{"formula": "amorphous In-Ga-Zn-O (In:Ga:Zn = 4:2:3)", "case": "In atom (neighbours O at 2.03, 2.13, 2.15, 2.20 and 2.21 Å; nearest metal Ga at 2.96 Å; 4.95 Å from the defect) at an O vacancy holding one H (charge 0; as H on metal; the missing O was bonded to 1 In, 1 Ga and 1 Zn; nearest metals Ga at 2.1 Å, Zn at 2.2 Å, In at 2.5 Å, Zn at 3.0 Å and Zn at 3.5 Å)", "xc": "r2SCAN", "remark": "not checked against measurements; a learned potential made the glass; it may ionize in a larger cell; this method's Ga and In couplings were 30 to 70% too small in two measured radicals; the isotropic part lacks core polarization; this form is never the stable one in HSE06", "¹¹⁵In Fermi contact hyperfine coupling [MHz]": 195, "¹¹⁵In A-tensor principal value (smallest by absolute value) [MHz]": 185, "principal value of A(¹¹⁵In) with the second-largest magnitude [MHz]": 186, "principal hyperfine parameter Aii of ¹¹⁵In (largest in magnitude) [MHz]": 214}
{"formula": "low-density non-crystalline InGaZnO₄ (mass density 4.75 g/cm³)", "case": "In atom (neighbours O at 2.09, 2.10, 2.14, 2.21 and 2.22 Å; nearest metal Ga at 2.99 Å; 3.76 Å from the defect) at an O vacancy with one H 3.1 Å away (charge 0; as H on metal; the missing O was bonded to 1 In, 1 Ga and 1 Zn; the metals nearest to the vacant site are In at 1.7 Å, Zn at 2.2 Å, Zn at 3.2 Å, In at 3.4 Å and Ga at 3.4 Å)", "xc": "LAK on r²SCAN geometries", "remark": "not checked against measurements; a learned potential made the glass; the isotropic part lacks core polarization; this form is never the stable one in HSE06", "¹¹⁵In Fermi contact hyperfine coupling [MHz]": 106, "¹¹⁵In A-tensor principal value (smallest by absolute value) [MHz]": 103, "principal value of A(¹¹⁵In) with the second-largest magnitude [MHz]": 104, "principal hyperfine parameter Aii of ¹¹⁵In (largest in magnitude) [MHz]": 112}
{"formula": "amorphous In-Ga-Zn-O (In:Ga:Zn = 1:1:2)", "case": "In atom (neighbours O at 2.08, 2.08, 2.21, 2.24, 2.32 and 2.45 Å; nearest metal Zn at 2.96 Å; 7.18 Å from the defect) at an O vacancy holding one H (charge 0; as H on metal; the missing O was bonded to 2 Ga and 1 Zn; nearest metals Ga at 1.5 Å, Zn at 2.0 Å, In at 3.0 Å, Zn at 3.2 Å and Zn at 3.3 Å)", "xc": "LAK on r²SCAN geometries", "remark": "not checked against measurements; a learned potential made the glass; the isotropic part lacks core polarization; this form is never the stable one in HSE06", "¹¹⁵In Fermi contact hyperfine coupling [MHz]": 54.7, "¹¹⁵In A-tensor principal value (smallest by absolute value) [MHz]": 52.5, "principal value of A(¹¹⁵In) with the second-largest magnitude [MHz]": 52.6, "principal hyperfine parameter Aii of ¹¹⁵In (largest in magnitude) [MHz]": 58.8}
{"formula": "amorphous In-Zn-O with In:Zn = 2:1", "case": "In atom (neighbours O at 2.11, 2.14 and 2.19 Å; H at 1.91 Å; nearest metal Zn at 3.06 Å; 1.91 Å from the defect) with the most spin in its sphere at an O vacancy with one H 3.6 Å away (charge 0; as H on metal; the missing O was bonded to 3 In; the metals nearest to the vacant site are In at 2.0 Å, In at 2.0 Å, In at 2.7 Å, In at 3.4 Å and In at 3.5 Å)", "xc": "r2SCAN", "remark": "not checked against measurements; a learned potential made the glass; it may ionize in a larger cell; this method's Ga and In couplings were 30 to 70% too small in two measured radicals; the isotropic part lacks core polarization; this form is never the stable one in HSE06", "¹¹⁵In Fermi contact hyperfine coupling [MHz]": 2435, "¹¹⁵In A-tensor principal value (smallest by absolute value) [MHz]": 2348, "principal value of A(¹¹⁵In) with the second-largest magnitude [MHz]": 2350, "principal hyperfine parameter Aii of ¹¹⁵In (largest in magnitude) [MHz]": 2607}
{"formula": "amorphous In-Ga-O with In:Ga = 3:1", "case": "In atom (neighbours O at 2.12, 2.17, 2.18, 2.21, 2.22 and 2.32 Å; nearest metal In at 3.27 Å; 5.33 Å from the defect) at an O vacancy holding one H (charge 0; as H on metal; the missing O was bonded to 2 In and 1 Ga; nearest metals In at 2.0 Å, Ga at 2.2 Å, Ga at 2.9 Å, In at 3.3 Å and In at 3.6 Å)", "xc": "HSE06 on r²SCAN geometries", "remark": "not checked against measurements; a learned potential made the glass; it may ionize in a larger cell; this method's Ga and In couplings were 30 to 70% too small in two measured radicals; the isotropic part lacks core polarization; this form is never the stable one in HSE06", "¹¹⁵In Fermi contact hyperfine coupling [MHz]": 257, "¹¹⁵In A-tensor principal value (smallest by absolute value) [MHz]": 254, "principal value of A(¹¹⁵In) with the second-largest magnitude [MHz]": 254, "principal hyperfine parameter Aii of ¹¹⁵In (largest in magnitude) [MHz]": 263}
{"formula": "amorphous In-Ga-Zn-O (In:Ga:Zn = 5:1:6)", "case": "In atom (neighbours O at 2.06, 2.10, 2.16, 2.23 and 2.37 Å; nearest metal Zn at 3.14 Å; 4.61 Å from the defect) at an O vacancy (charge +1; the missing O was bonded to 2 In and 2 Zn; nearest metals Zn at 2.1 Å, In at 2.1 Å, Zn at 2.2 Å, In at 2.3 Å and Ga at 3.7 Å)", "xc": "LAK on r²SCAN geometries", "remark": "not checked against measurements; a learned potential made the glass; the structure isn't a minimum in HSE06; it may ionize in a larger cell; the isotropic part lacks core polarization; this form is never the stable one in HSE06", "¹¹⁵In Fermi contact hyperfine coupling [MHz]": 126, "¹¹⁵In A-tensor principal value (smallest by absolute value) [MHz]": 124, "principal value of A(¹¹⁵In) with the second-largest magnitude [MHz]": 125, "principal hyperfine parameter Aii of ¹¹⁵In (largest in magnitude) [MHz]": 130}